Calculated properties

## amorphous InGaZnO4 (cooled at 270 K/ps), In atom (bonded to 5 O at 2.06 to 2.27 Å), defect-free, quenched sample 5
r2SCAN results
remark: such values missed their lab check, which had only other elements; a learned potential made the glass
¹¹⁵In C_Q: -103 MHz
quadrupolar asymmetry parameter η_Q: 0.67